DFT results

r²SCAN run on CaAu6Zn2 (P6/mmm, No. 191) finished: formation energy = -0.31 eV per atom